First-principles data

- HfO2(001) (monoclinic, hydroxylated, bridging OH at 7.6 nm⁻²), C atom (in C6H16HfN2; bonded to 3 H and C; one of 2 alike) of the adsorbed product of the step O-H* + O-Hf(NEtMe)3* → (O)2Hf(NEtMe)2* + HNEtMe (earlier: Hf(NEtMe)4 binds at O-H and loses NEtMe as HNEtMe), areal coverage of 0.95 per square nanometer: HSE06 ΔSCF on r2SCAN+rVV10 geometries (remark: its lab check passed, but had no case like this; the product may have lower forms) core-level C 1s binding energy (from the vacuum level of the adsorbate-free surface, calibrated to one measured line) 289.58 eV
- (101) surface of α-cristobalite SiO2 with a single-silanol density of 4.9 nm⁻², C atom (bonded to 2 H, O and C; one of 5 alike) of intact adsorbed Ta(OEt)5, areal coverage of 0.61 per square nanometer: r2SCAN ΔSCF on r2SCAN+rVV10 geometries (remark: its lab check passed, but had no case like this) core-level C 1s binding energy (from the vacuum level of the adsorbate-free surface, calibrated to one measured line) 291.40 eV
- bare, unpassivated (110) RuAl, C atom (bonded to 2 H, C and Ga, and to Ru of the surface) of intact adsorbed GaEt3, areal coverage of 1.00 per square nanometer: r2SCAN ΔSCF on r2SCAN+rVV10 geometries (remark: its lab check passed, but had no case like this; partly dissociated, with a bond stretched by over 18%; at best metastable, as a reacted form is lower) core-level C 1s binding energy (from the Fermi level, calibrated to one measured line) 283.55 eV
- clean Cu(111), C atom (bonded to 2 H and 2 C; one of 2 alike) of intact adsorbed BuNH2, areal coverage of 1.14 per square nanometer: RPBE ΔSCF on r2SCAN+rVV10 geometries (remark: its lab check passed, but had no case like this; the hole is probably overscreened in this small cell) core-level C 1s binding energy (from the Fermi level, calibrated to one measured line) 285.16 eV
- β-Si3N4(0001) with 6.0 NH2 and 6.0 NH per nm², C atom (bonded to H, 2 C and Mg; one of 7 alike) of intact adsorbed MgCp2, coverage 0.67 per nm²: PBEsol ΔSCF on r2SCAN+rVV10 geometries (remark: its lab check passed, but had no case like this; partly dissociated, with a bond stretched by over 18%) core-level C 1s binding energy (from the vacuum level of the adsorbate-free surface, calibrated to one measured line) 288.09 eV
- clean Ru(0001), C atom (bonded to O and Ru, and to 3 Ru of the surface; one of 3 alike) of intact adsorbed tricarbonyl(2,3-dimethylbutadiene)ruthenium, areal coverage of 0.99 per square nanometer: PBEsol ΔSCF on r2SCAN+rVV10 geometries (remark: its lab check passed, but had no case like this; at best metastable, as a reacted form is lower) core-level C 1s binding energy (from the Fermi level, calibrated to one measured line) 285.55 eV
- clean Co(0001), C atom (bonded to H, O and 2 C) of intact adsorbed iPrOH, areal coverage of 1.19 per square nanometer: r2SCAN ΔSCF on r2SCAN+rVV10 geometries core-level C 1s binding energy (from the Fermi level, calibrated to one measured line) 286.37 eV
- bare (-111) surface of monoclinic ZrO2, C atom (bonded to H, 2 C and Ru, and to Zr of the surface) of intact adsorbed Ru(EtCp)2, areal coverage of 0.75 per square nanometer: r2SCAN ΔSCF on r2SCAN+rVV10 geometries (remark: its lab check passed, but had no case like this) core-level C 1s binding energy (from the vacuum level of the adsorbate-free surface, calibrated to one measured line) 289.83 eV